First-principles data

compound	case	theory	remark	¹⁷O NMR quadrupolar coupling parameter C_Q [MHz]
amorphous InGaZnO4 with a low mass density of 4.75 g cm⁻³	O atom (bonded to 1 In, 1 Ga and 2 Zn at 1.90 to 2.17 Å), no defects, quench #1	HSE06 on r2SCAN geometries	such values missed their lab check; a learned potential made the glass	2.32